Computed values

DFT (PBEsol) gives the band of the C-H stretch of CH3 bonded to N (the 3rd highest in wavenumber of 3 such; one mode per cell) at the reacting site before the step NMe2* + H* → HNMe2 (earlier: HNMe2 dissociates at a bond to H) on bare (111)-oriented Ir (1.0 nm² cell) (remark: such values missed their lab check in r2SCAN+rVV10) a vibrational frequency in the harmonic approximation of 2684 cm-1.